Computed values

MVS run on Rh (rhodium) (space group Fm-3m) finished: density of states within about 0.4 eV of the Fermi level = 1.483 states/eV per atom
GGA-PBEsol run on GeAs2 (germanium diarsenide) (space group C2/m) (remark: doubtful: the cells may differ in a second way, such as a distortion that only some of them made, so their differences needn't come from the stated change) finished: lattice constant a = 3.796 Å, lattice constant b = 3.779 Å
r2SCAN+D3(BJ) run on ordered TaW0.5Mo0.5S4 (space group P3m1), neutral S on the W site (S(W)), 48-atom supercell, elemental reference states finished: formation energy = 6.39 eV
LDA run on Ba4AsSe2Cl (space group P2/m), substitutional Si impurity at the As site (Si(As)), on 1 of 4 sublattice sites (remark: doubtful: the moment doesn't fit the electron count, so bands are partly filled on this k-mesh) finished: net spin moment of the cell = 0.778 μB, largest spin moment on one atom = 0.408 μB
vdW-DF3-opt1 run on SnGe (space group P63mc), (10-10) surface, 15.0 Å film, hydrogen-capped finished: electron affinity = 4.48 eV
r²SCAN run on Hf3O (space group R-3c) finished: formation energy = -1.51 eV per atom
HSE06 run on Ga3NPSb(11-20) slab (space group P3m1), d_slab = 3.7 Å finished: calculated smallest direct gap = 2.560 eV
HSE06 run on Sc3Ir2Co(010) slab (space group Cmmm), d_slab = 6.7 Å (remark: doubtful) finished: net magnetic moment = 0.26 μB per atom
MACE-MPA-0 (machine-learned potential) run on TaRuPt4 (space group F-43m) finished: volume = 16.3 Å³ per atom
HSE06 run on ZnWN2 (space group P63/mmc) finished: mean electron effective mass = 0.44 electron masses
r²SCAN run on Ta3WIr4 (space group Pmmm), Cu substituting for Ir (next to 4 Ir and 8 Ta), 1 in 16 finished: density of states within about 0.4 eV of the Fermi level = 0.586 states/eV per atom
rMS-RPBEl run on AgAl (space group P4/mmm), (100) surface, 12.8 Å film finished: density of states within about 0.2 eV of the Fermi level = 0.318 states/eV per atom
AM05 run on WFe4Zn (space group F-43m), neutral Fe on the Zn site (Fe(Zn)), supercell size: 24 atoms finished: density of states within about 0.4 eV of the Fermi level = 0.949 states/eV per atom, spin polarisation near the Fermi level = -11.57 %, net spin moment of the cell = 27.95 μB, largest spin moment on one atom = 2.580 μB
r²SCAN run on VCo7 (space group P-6m2), Pt substituting for Co (site 2 of 3), 1 in 21 (remark: doubtful) finished: substitution energy = -0.58 eV
r²SCAN run on CsScCdCl6 (space group P312), neutral Cl vacancy, 27-atom cell, from the pure elements (remark: doubtful: the cell's symmetry or starting geometry may have kept it from a lower structure) finished: formation energy = 4.09 eV
PET-OMat-S (machine-learned potential) run on Zr2AuGe2(100) slab (space group P4/mbm), d_slab = 13.6 Å finished: surface energy = 1.38 J/m²
GGA-PBEsol run on MnFeAl(110) slab (space group P4/nmm), d_slab = 7.9 Å finished: surface energy = 2.34 J/m²
GGA-PBEsol run on Sr2AuAg3Al4 (space group P-4m2), neutral Al vacancy (site 2 of 3), 30-atom cell finished: density of states within about 0.4 eV of the Fermi level = 0.504 states/eV per atom
PET-OMat-S (machine-learned potential) run on NiCu (space group I41/amd) finished: formation energy = 0.03 eV per atom
SCAN+rVV10 run on SrTiIr (space group P4/nmm), (100) surface, 4.3 Å film (remark: doubtful: it includes the strain energy of another functional's geometry) finished: surface energy = 1.23 J/m²
HSE06 run on InAl2NP2 (space group I-4m2), (100) surface, 7.5 Å film finished: calculated smallest direct gap = 1.347 eV
r2SCAN+SOC run on NbMo7 (space group R-3m), neutral Mo on the Nb site (Mo(Nb)), supercell size: 32 atoms finished: density of states within about 0.4 eV of the Fermi level = 0.533 states/eV per atom
GGA-PBEsol run on Sr2PdGe2 (space group C2/m), neutral Sr vacancy (11-fold site), 30-atom cell, from the pure elements finished: formation energy = 3.54 eV
optB88-vdW run on CsLiTlBi(11-20) slab (space group R3m), d_slab = 4.9 Å finished: calculated band gap = 0.93 eV